Calculated properties

HSE06 gives a palladium substitutional on aluminum in wurtzite AlN (P6<sub>3</sub>mc) (N↑ − N↓ equivalent to 2 μB at q = +1 and 3 μB at q = 0) (remark: such energies were too low in their lab check) a vertical emission energy if radiative (electron capture at charge +1) of 3.75 eV, a vertical photoionization energy (electron release from charge 0) of 5.08 eV, a vertical emission energy if radiative (hole capture at charge 0) of 0.52 eV and a vertical photoionization energy (hole release from charge +1) of 1.85 eV. r²SCAN on HSE06 geometries gives a molybdenum–fluorine defect pair (Mo<sub>In</sub>–F<sub>i</sub>) in c-In<sub>2</sub>O<sub>3</sub> (charge +1, spin 1/2, on the In site with 6 O at a mean 2.19 Å, about C1 symmetry, nucleus: In with 6 O at 2.16 to 2.25 Å, 3.42 Å from the atom with the most spin) (remark: the isotropic part lacks core polarization) an isotropic ¹¹⁵In hyperfine coupling a of 189 MHz and an axial ¹¹⁵In hyperfine coupling b (A∥ = a + 2b) of 2.19 MHz. HSE06 gives C_O-H complex near the a-Al<sub>2</sub>O<sub>3</sub>/a-InGaZnO<sub>4</sub> interface (1.2 Å from interface 1 on the amorphous InGaZnO<sub>4</sub> side) (remark: one site in one model) a net spin moment (charge state +4) of 1 μB and a largest Hirshfeld spin of one atom, on C (charge state +4) of 0.31 μB. r²SCAN+rVV10 gives In-substituted polar orthorhombic HfO<sub>2</sub> with In on 6.25% of cation sites and 1.56% of the O sites vacant to compensate it ((111) film, biaxial strain ε = +2%, one Hf<sub>30</sub>In<sub>2</sub>O<sub>63</sub> quasirandom cell, lowest-lying unconstrained +P to −P path found, 32 f.u.) (remark: not checked against measurements) a switching barrier of 32.2 meV per formula unit. PBEsol predicts that the band of the antisymmetric N-C stretch of CH2 bonded to C and N (mixed with the rock of CH3 bonded to C; 3 modes per cell) at the reacting site after the step O-H* + Hf(NEt2)4 → O-Hf(NEt2)3* + HNEt2 on α-cristobalite SiO<sub>2</sub>(101) with a single-silanol density of 4.9 nm⁻² (1.6 nm² surface cell) (remark: the product may have lower forms) has a mean length of the stretching bonds of 1.459 Å. B3LYP-D4/C-PCM with no outer waters gives [Pb(CH<sub>2</sub>N<sub>5</sub>)<sub>2</sub>(H<sub>2</sub>O)<sub>3</sub>] dissolved in water (roughly square pyramidal, singlet, ligand bound by 2 ring N; ligand, in any protonation state: 5-aminotetrazolate) a shortest bond length from Pb to the ligand's ring N of 2.456 Å, a longest bond length from Pb to the ligand's ring N of 2.538 Å, a shortest bond length from Pb to water of 2.611 Å and a longest bond length from Pb to water of 2.868 Å. harmonic transition-state theory on r²SCAN+rVV10//rev-vdW-DF2 gives the reaction CoH(PF3)4* → CoH(PF3)3* + PF3* on Si-terminated CoSi2(111) precovered with 6.1 Co per nm² (1.49 nm² cell) (remark: the same calculation in rev-vdW-DF2 missed its lab check on clean surfaces' barriers; may include the slab's own magnetism; an adsorbed state may be short-lived; the program warned about an electronic state; no saddle, as the path falls straight to the products; may be too fast, as any rise to the separated fragments isn't counted; further bonds break past the saddle) a log10 of the forward rate constant in s⁻¹ (200 °C) of 11.5, a log10 of the forward rate constant in s⁻¹ (300 °C) of 11.3 and a log10 of the forward rate constant in s⁻¹ (400 °C) of 11.2. r²SCAN molecular dynamics gives one impact of a neutral 25 eV Ar atom on Si(110), with one H on each top Si atom (incident along the normal, on a line that passes 1.30 Å from H 1.2 Å above the top and 1.31 Å from Si at the top, slab at 0 K, depths below the host's highest atom, negative above it) (remark: one trajectory, not a mean) a distance from the projectile to its nearest atom (at 365.3 fs) of 3.17 Å. PBE0-D3(BJ)/SMD//B3LYP-D4 gives the aqueous cleavage of the Si-N bond of Si(CH3)(NH2)2-NHSiH3 (a cluster model of SiCN) by HF with HCl (3 further explicit waters, etchant at 1 mol/L, its parts already together, associative path) (remark: this method missed its lab check; probably overstates the barrier, as another protonated group would leave first; ωB97M-V's Si-N barriers are far below those from measured etch rates) a Gibbs energy barrier at 25 °C (largest rise from the reactants or any minimum reached first) of 48.3 kJ/mol and a log10 of the Eyring rate per bond in s⁻¹ (25 °C, 1 mol/L of preassociated etchant) of 4.3. r2SCAN gives a gallium–vacancy defect pair (Ga<sub>Sb</sub>–V<sub>Sb</sub>) in cubic GaSb (lowest-energy structure taken separately for each charge) (remark: not checked against measurements) a lowest principal value of the elastic dipole (positive if it expands the crystal) (charge 0) of -16.5 eV, a middle principal value of the elastic dipole (positive if it expands the crystal) (charge 0) of -5.7 eV and a highest principal value of the elastic dipole (positive if it expands the crystal) (charge 0) of -2.2 eV. r²SCAN-D4//ωB97X-D3(BJ) predicts that the gas-phase dissociative ionization e⁻ + Co(C2Me2)(CO)2(NO) → Co(C2Me2)(CO)2 + NO⁺ + 2 e⁻ (C2Me2: 2-butyne) (remark: not checked against measurements) has a thermochemical threshold energy at 0 K of 11.28 eV. r2SCAN gives CuAl<sub>2</sub> (I4/mcm) (C16 structure, (011)[11-1] shear, all other stress components relaxed) a strain normal to the plane (at 14% shear strain) of 3.1 %, a strain normal to the plane (at 17.5% shear strain) of 4.5 %, a strain normal to the plane (at 21% shear strain) of 5.9 %, a strain normal to the plane (at 22.6% shear strain) of 6.5 %, a strain normal to the plane (at 24.5% shear strain) of 7.1 % and a strain normal to the plane (at 28% shear strain) of 8.1 %. RPBE//rev-vdW-DF2 predicts that the reaction NiCl2* + Al* → AlCl* + NiCl* on Ni(111) (remark: the saddle is only one stage's, and another may be higher; a lower minimum lies just before the saddle; DFT didn't follow the whole path; the top lies below the separated reactants or products) has an activation barrier from the separately adsorbed reactants of -0.28 eV. rev-vdW-DF2 predicts that one Mn atom adsorbed on a monolayer of h-BN (remark: the same calculation in r2SCAN+rVV10 missed its lab check on metal adatoms; a closer site of lower spin may have been missed) has an adsorption energy from the free atom (negative if bound) of -0.160 eV. LAK ΔSCF on r²SCAN geometries predicts that an O atom (of a hydroxyl; neighbours Ga at 1.90 Å (which has 4 O), Ga at 1.91 Å (4 O); H at 0.973 Å; 0.97 Å from the defect) at an O vacancy holding two H (charge +2; as one H on metal and a hydroxyl; the missing O was bonded to 2 Ga and 1 Zn; nearest metals Ga at 1.8 Å, Ga at 2.1 Å, Zn at 2.5 Å, Ga at 2.9 Å and Ga at 3.1 Å) in a-Ga-Zn-O (cation ratio Ga:Zn = 5:1) (remark: a learned potential made the glass; without the cell's charged background, about 0.2 eV higher per unit of positive charge) has a core-level O 1s binding-energy shift (relative to its element's mean in the defect-free film) of 2.25 eV. optB88-vdW//rev-vdW-DF2 gives the reaction NiCp(NO)* → Ni(NO)* + (Cp)* on Ni/Si-terminated NiSi(111) precovered with 2.6 Si per nm² (1.16 nm² cell) (remark: the same calculation in rev-vdW-DF2 missed its lab check on clean surfaces' barriers; the path may rise further; only an estimate, as no saddle converged) an energy of the transition state relative to the gas-phase reactant of -1.03 eV. HSE06 ΔSCF on r²SCAN+rVV10 geometries gives a surface O atom (bonded to Zn, and to Sn of the adsorbate; accepting an H bond from O; 0.5 Å above the adsorbate-free surface's top heavy atom) beside the adsorbed product of the step O-Sn(NMe2)3* + H2O → O-Sn(NMe2)2(OH)* + HNMe2 (earlier: Sn(NMe2)4 binds at O-H and loses NMe2 as HNMe2) on hydroxylated wz-ZnO(0001) (5.6 μ-OH nm⁻²) (coverage 0.92 × 10¹⁴ cm⁻²) (remark: its lab check passed, but had no case like this; the slab has an unscreened polarization field; the slab's own field lowers the top's lines by roughly 0.2 eV against the substrate's; the product may have lower forms) a core-level O 1s binding energy (from the vacuum level of the adsorbate-free surface, calibrated to one measured line) of 532.09 eV and a core-level O 1s binding-energy shift (relative to the substrate's own line) of -1.02 eV. r²SCAN+rVV10 gives a bilayer of GaSe-type GaInSe2 (Se-Ga-In-Se from the bottom) with its upper layer shifted 5/12 of the cell's long diagonal from AbbA AbbA stacking (sites lettered from the bottom, anions in capitals, AbbA BccB is at 1/3) (remark: not checked against measurements) an energy relative to AbbA BccB stacking of 9.53 meV per unit cell, an interlayer spacing between the facing atomic planes of 3.274 Å and an electrostatic potential step (vacuum above minus below) of -494.9 mV. RPBE gives a cluster of 4 Nb atoms on the clean (100) surface of distorted cubic TaN (not reacted with the substrate) (remark: the same calculation in r2SCAN+rVV10 missed its lab check; rests on an intact structure that is metastable against reacting with the surface; a soft, vacancy-free slab, unlike the real crystal) an energy of the heaped or upright form less the flat-lying form of 2.38 eV. r2SCAN gives TaAl<sub>3</sub> (I4/mmm) (D0₂₂, uniaxial tension along [111], other stresses relaxed) a Young's modulus (at small strain) of 281 GPa. r²SCAN molecular dynamics predicts that one impact of a neutral 25 eV O atom on adsorbate-free Ru(0001) (normal incidence, aimed 0.1 Å from the topmost Ru atom, impact parameters 0.10 Å to top-layer Ru and 1.48 Å to Ru lying 2.0 Å below the top, slab temperature 0 K) (remark: the pseudopotentials make the closest collision's repulsion too high; one trajectory, not a mean) has a greatest depth of the O (below the host's highest atom, negative above it) of -1.08 Å, a closest approach of the projectile to any Ru atom of 1.10 Å and a greatest recoil energy of any of the slab's Ru atoms of 11.37 eV. r²SCAN+rVV10 gives one N2 molecule in amorphous Hf2Si2O5N2 (at one cell's lowest site, centred 2.57 Å from the nearest atom of the undisturbed glass, closest contact N to O 2.50 Å) (remark: not checked against measurements; a learned potential made the glass) a solution energy (from the free gas, negative if bound) of 0.87 eV and a zero-point correction to the solution energy of 0.07 eV. r2SCAN predicts that cleavage through a sheet of Au on Rh sites in the (111) plane of Rh (Fm-3m) (Γ_Au = 4.0 nm⁻² (1 per 4 primitive 2D cells), cell charge q = 0, cleaved between atomic planes spaced by 2.19 Å) (remark: r2SCAN probably overstates the clean faces' magnetism) has a rigid separation energy (rigidly separated, far apart) of 3.955 J/m². r²SCAN+rVV10 predicts that the reaction Ge-Se + H2O → Ge-OH + H-Se of one molecule with one Ge-Se bond in GeSe (amorphous) (average of 2 typical bonds) (remark: barely checked against measurements; a learned potential made the glass; probably about 0.2 eV too low, to judge by coupled cluster on molecules; many such bonds gave no path) has a transition-state energy (relative to the free gas and the empty glass) of 1.48 eV. r2SCAN gives a free-standing 0.47 nm diameter [2-1-10] nanowire of Ta<sub>2</sub>N (P-3m1) (longitudinal transport at 300 K, one 4-atom Ta<sub>2</sub>N<sub>2</sub> unit per period) (remark: not checked against measurements; magnetic here, unlike the bulk, perhaps spuriously; gapped, so only thermal carriers conduct and the value is very unsure) a ballistic conductance of 0.0465 G₀, a ballistic conductance per cross-sectional area of 0.0207 ×10¹⁵ S/m², a ratio to the bulk's ballistic conductance per area of 0.0295 and a ratio to the bulk's conductivity (at the same constant relaxation time) of 0.0091. binary-encounter-Bethe (BEB) theory on G0W0 levels//ωB97X-D3(BJ) predicts that gaseous Nb(NMe2)3 (name: tris(dimethylamido)niobium) (remark: not checked against measurements) has a total electron-impact ionization cross section at 50 eV of 32.5 Å², a total electron-impact ionization cross section at 70 eV of 33.8 Å², a total electron-impact ionization cross section at 100 eV of 32.5 Å², a total electron-impact ionization cross section at 200 eV of 25.5 Å², a total electron-impact ionization cross section at 500 eV of 14.8 Å² and a total electron-impact ionization cross section at 1000 eV of 8.95 Å². DD-PBE0 gives O_i defect in amorphous In-Ga-Zn oxide, cation ratio In:Ga:Zn = 2:1:3 (remark: a learned potential made the glass; not checked against measurements; it may sooner change its charge at some sites; a lower hop is often missed; the sites that gave a value needn't be typical) a standard deviation over sites of the lowest single-hop barrier (charge -2, the spare oxide ion moves on) of 0.48 eV. HSE06 predicts that P on Si's site with added H near the interface of pseudomorphic Si0.5Ge0.5 on Si(001) (depth in Si = 3.4 Å, relative to interface 1) (remark: one site in one model; the passivant doesn't stay bonded at the defect; its depth differs with its charge; not checked against measurements) has a binding energy (positive if bound) relative to a free H atom (Fermi level at the VBM of Si0.5Ge0.5) of 0.93 eV, a binding energy (positive if bound) relative to a free H atom (Fermi level at mid-gap of Si0.5Ge0.5) of 1.30 eV and a binding energy (positive if bound) relative to a free H atom (Fermi level at the CBM of Si0.5Ge0.5) of 1.66 eV. r²SCAN + transition-state theory with a kT/h prefactor gives GeO<sub>2</sub>/Ge(001) interface with a nearby oxygen vacancy (0.6 Å into the amorphous GeO2 from interface 1, total charge 0, reaction: among the atoms of Ge-Ge + NH3, a step that breaks N-H and forms Ge-H) (remark: one path at one site in one model; a more direct path may be much lower; an end point may not be fully relaxed; not checked against measurements) a log10 of the zero-point-corrected reverse rate per second (at 125 °C) of 9.8 and a log10 of the zero-point-corrected reverse rate per second (at 400 °C) of 11.3. PW6B95-D3(BJ)//ωB97X-D3(BJ) predicts that the protolytic cleavage of a ligand from Co(CH<sub>2</sub>CHCH<sub>2</sub>)(CO)<sub>3</sub> by (CH<sub>3</sub>)<sub>3</sub>CNH<sub>2</sub> yielding Co((CH<sub>3</sub>)<sub>3</sub>CNH)(CO)<sub>3</sub> and CH<sub>3</sub>CHCH<sub>2</sub> in the gas phase (remark: the same calculation in ωB97M-V missed its lab check on activation energies) has an activation enthalpy at 298 K (from separated reactants, triplet path) of 127.4 kJ/mol. r²SCAN+rVV10 predicts that the reaction HBr(g) → HBr(surface, split or whole) on rearranged form of bare monoclinic ZrO2(001), after adsorbing 0.9 HBr per nm² (1.07 nm² cell) (remark: not checked against measurements) has a mean reaction energy (from zero up to this coverage) of -2.89 eV. r2SCAN predicts that a barium–copper defect pair (Ba<sub>Hf</sub>–Cu<sub>i</sub>) in m-HfO<sub>2</sub> (charge -3, atom: Cu with 3 O at 1.94 to 2.47 Å and 4 Hf at 2.57 to 2.78 Å, part of the defect) has a Bader charge of Cu (ground state) of -0.07 e.